Calculated properties

[PBEsol] gamma-TiH (space group P42/mmc, No. 131): volume per atom = 9.7 Å³/atom
[PBE] beta-Nb2N: volume per atom = 13.6 Å³/atom
[PBE] Ru2CuNi (space group Pmmm, No. 47), (001) biaxial strain, ε = +1.5%: volume per atom = 12.9 Å³/atom
[PBE] Li2NiP2O7 (space group Imma, No. 74): volume per atom = 12.4 Å³/atom
[PBE] stannite-type Cu2MnSnS4: volume per atom = 20.7 Å³/atom
[PBEsol] Pb2SnTiO6 (space group I4mm): volume per atom = 12.9 Å³/atom
[PET-OMAD-S (machine-learned potential)] PbHgSeTe (space group R3m, No. 160), pressure: 0.5 GPa: volume per atom = 27.4 Å³/atom
[PET-OMat-S (machine-learned potential)] IrCo2Ni (space group R-3m, No. 166) (remark: not the ground state): volume per atom = 12.1 Å³/atom